| Formula | Symmetry | Case | Method | Result |
|---|---|---|---|---|
| ZnO (zinc oxide) | #44 | neutral missing zinc atom, -4.5% biaxial (110) strain, 32-atom supercell, O-rich conditions | MACE-MPA-0 (machine-learned potential) | energy of formation 1.28 eV |
| In-Sn compound InSn | #123 | - | GGA-PBE | atomic volume 27.9 Å³ per atom |
| orthorhombic CaZrO$_{3}$ | #62 | - | DFT-LDA | calculated direct band gap 3.868 eV |
| In$_{4}$NP$_{2}$As | #160 | - | GGA-PBE | second-order elastic constant C$_{44}$ 25.30 GPa |
| Al5InGa2Te3Se5 | Pm | - | r2SCAN+D3(BJ) | D$_{calc}$ 4.364 g/cm³; average nearest-neighbor distance 2.501 Å; cell parameter a 6.769 Å; unit cell dimension b 3.909 Å; conventional unit cell angle β 90.01 deg; average bond length from In to its 4 closest atoms 2.662 Å |
| Sb4Se3Te3 | Cm | sheet, 2 layers | PBE+D3(BJ) | cleavage energy 0.45 J m-2 |
| Pt2AgCu3 | Amm2 | (010) surface, 3.7 Å film | r²SCAN | work function φ 4.62 eV |
| PdNiGeSi | #11 | - | PET-OMat-S (machine-learned potential) | G$_{VRH}$ 44.62 GPa; Hill-averaged Young's modulus 120.7 GPa; polycrystalline Poisson's ratio ν (Hill average) 0.352; longitudinal sound velocity v$_{l}$ (polycrystalline) 5.066 km/s; S-wave velocity of the polycrystalline material 2.418 km/s; Debye temperature Θ$_{D}$ from the average sound velocity 332.3 K |